{"compound": "non-crystalline In-Zn oxide of metal composition In:Zn = 2:1", "system": "O atom (bonded to 3 In and 1 Zn at 1.99 to 2.22 Å), non-defective cell, melt-quench realization 3", "method": "LAK on r2SCAN geometries", "remark": "such values missed their lab check; a learned potential made the glass", "¹⁷O quadrupole coupling constant (C_Q) [MHz]": 2.03}
{"compound": "monoclinic zirconium dioxide", "system": "F(O)-Nb(Zr) pair, charge +1, spin 1/2, on the O site with 3 Zr at a mean 2.09 Å, about C1 symmetry, nucleus: F with 2 Zr at 2.15 to 2.28 Å and 1 Nb at 2.23 Å, part of the defect, 2.23 Å from the atom with the most spin", "method": "HSE", "atomic spin population (Voronoi partitioning) [electrons]": 0.033, "local p-channel spin population (PAW-sphere projection) [electrons]": 0.006}
{"compound": "alpha-quartz SiO2", "space_group": "P3221", "system": "B on Si's site next to interstitial Na, charge -1, spin 1/2, about C1 symmetry, nucleus: Si with 4 O at 1.66 to 1.75 Å, with the most spin", "method": "r2SCAN on HSE06 geometries", "remark": "this charge is never the stable one; the isotropic part lacks core polarization", "A_iso(²⁹Si) [MHz]": -962, "axial spin-dipolar term b of the ²⁹Si A-tensor (A∥ = a_iso + 2b) [MHz]": -37.1}
{"compound": "clean m-HfO2(001)", "system": "Si atom (in H7NSi3; bonded to 2 H and N, and to O of the surface; one of 2 alike) of reacted trisilylamine (split into H8NSi3 (on Hf and O) and H (on Hf)), adsorbate coverage of 0.95 per nm²", "method": "HSE06 ΔSCF on r2SCAN+rVV10 geometries", "remark": "not checked against measurements; the surface is metastable, as it has a lower form; other products may be lower", "Si 2p3/2 core-level shift with respect to gaseous SiH3(NSi2H6) (its Si bound to 3 H and N) [eV]": -0.13}